DFT results

r2SCAN+rVV10 predicts that the band of the bend of OH bonded to Si (2 modes per cell) at the reacting site before the step O-HfI3* + NH3 → O-HfI2(NH2)* + HI (earlier: HfI4 binds at O-H and loses I as HI) on hydroxylated α-cristobalite SiO₂(101) (single silanols, 4.9 OH/nm²) (A_cell = 1.6 nm²) (remark: such values missed their lab check in r2SCAN+rVV10) has a harmonic wavenumber of the band's lowest mode of 873 cm-1 and a harmonic wavenumber of the band's highest mode of 879 cm-1.